Computed values

Compound	Symmetry	System	Functional	Remark	K$_0$ [GPa]	expt.
Ni$_4$IrCu$_2$	C2/m	-	HSE06 hybrid DFT	-	202	-
CeYCu4In2	P4/mmm	-	MACE-MPA-0 (machine-learned potential)	-	86	-
Zr$_3$TaAu$_8$	Immm	-	SevenNet-0 (machine-learned potential)	-	160	-
Zr$_4$PtIn$_3$	P4/mmm	-	SevenNet-0 (machine-learned potential)	-	102	-
MoPt3Si5	P3m1	-	PET-OMat-S (machine-learned potential)	-	151	-
HfTiPd$_4$	Pmma	-	PET-OMat-S (machine-learned potential)	doubtful: it relaxed to a cell whose proportions differ from the given one's by over 8%	157	-
Y$_4$Si$_5$Ge$_3$	C2	-	SevenNet-l3i5 (machine-learned potential)	-	78	-
Ba3In2O5Se	P4/mmm	-	r2SCAN meta-GGA	-	81	-
CdTe	R-3m	-	HSE06+D3	-	21	CdTe (phase not stated): bulk modulus 42.4 GPa (298 K, adiabatic, from measured elastic constants)
IrAg2Cl6	R-3	-	r²SCAN+D3(BJ)	-	23	-
FeSi$_2$	C2/m	-	DFT (PBEsol)	-	185	FeSi2 (Cmce): bulk modulus 243.5 GPa
Au4Cu3Li	I4/mmm	-	HSE06 hybrid DFT	-	119	-
Ti$_2$CoIrGe$_2$	Pmc2$_1$	-	r2SCAN meta-GGA	-	189	-
Nb$_2$MoIr	Fm-3m	-	r2SCAN meta-GGA	-	250	-
RuCuP	F-43m	-	r2SCAN meta-GGA	-	204	-
TiNb$_6$Pb	Amm2	-	MACE-MPA-0 (machine-learned potential)	-	160	-
LuGaSn$_2$	P4/nmm	-	HSE06 hybrid DFT	-	64	-
ZrTiNi$_2$Si$_2$	P-4m2	in the ZrTiPt$_2$Si$_2$ lattice	SevenNet-l3i5 (machine-learned potential)	-	68	-
LiZrIrSi	F-43m	-	r2SCAN meta-GGA	-	168	-
MgGeO$_3$	R32	-	r2SCAN meta-GGA	-	197	MgGeO3 (ilmenite structure, R-3): bulk modulus 187 GPa (isothermal, pressure derivative assumed 4, static compression)
RbMgNaTe$_2$	I-4m2	-	AM05	-	15	-
Pt$_5$CuSi	P4/mmm	-	PET-OMat-S (machine-learned potential)	-	212	-
Na$_2$SnMoN$_4$	I-4	-	HSE06 hybrid DFT	-	73	-
Ir$_2$PtPd	P4/mmm	-	rVV10	-	255	-